Simulation summary

* diamond cubic Si (Fd-3m), Te on Si's site next to interstitial O, charge +2, C1 but nearly Cs symmetry: HSE06 at r2SCAN's lattice mean O–Si distance over 2 neighbors of the defect O atom in a 64-site cell with one k-point 1.612 Å